| formula | system | method | remark | ΔBE(Zr 3d5/2) vs. the substrate peak [eV] |
|---|---|---|---|---|
| hydroxylated monoclinic ZrO2 (-111) facet with 4.5 μ-OH groups per nm² | surface Zr atom (bonded to 6 O, and to Cl of the adsorbate; 1.7 Å below the adsorbate-free surface's top heavy atom) beside reacted Cl2 (split into Cl (on Zr) and ClHO (with OH from the slab, on Zr)), coverage 0.75 × 10¹⁴ cm⁻² | PBEsol ΔSCF on r2SCAN+rVV10 geometries | its lab check passed, but had no case like this; other products may be lower; less sure for a transition metal in a compound | 0.05 |